First-principles data

LAK on r²SCAN geometries run on amorphous In-Zn-O with In:Zn = 1:1, Zn atom (bonded to 4 O; 2.45 Å from the defect) at an O vacancy (charge 0; the missing O was bonded to 1 In and 3 Zn; nearest metals In at 1.5 Å, Zn at 1.7 Å, Zn at 2.4 Å, Zn at 2.4 Å and In at 3.4 Å) (remark: such values missed their lab check; a learned potential made the glass) finished: C_Q(⁶⁷Zn) = 29.6 MHz
HSE06 on r²SCAN geometries run on amorphous In-Ga-Zn oxide (In:Ga:Zn = 1:1:4), Zn atom (bonded to 5 O at 1.92 to 2.27 Å), defect-free, quenched sample 3 (remark: such values missed their lab check; a learned potential made the glass) finished: C_Q(⁶⁷Zn) = -17.2 MHz
r²SCAN run on In-Ga-Zn oxide (amorphous, 3:1:2 metal atomic ratio), Zn atom (bonded to 4 O; to 5 O without the defect; 2.63 Å from the defect) at an O vacancy (charge +2; the missing O was bonded to 1 In, 1 Ga and 2 Zn; nearest metals Zn at 2.6 Å, Zn at 2.9 Å, Ga at 3.1 Å, In at 3.1 Å and In at 3.4 Å) (remark: such values missed their lab check; a learned potential made the glass; includes a lasting rearrangement of the glass) finished: C_Q(⁶⁷Zn) = 15.1 MHz, EFG tensor asymmetry = 0.76
r²SCAN with semicore states run on In-Ga-Zn oxide (amorphous, 1:3:6 metal atomic ratio), Zn atom (bonded to 5 O at 1.94 to 2.14 Å), quenched sample no. 1, free of defects (remark: such values missed their lab check; a learned potential made the glass) finished: C_Q(⁶⁷Zn) = 8.1 MHz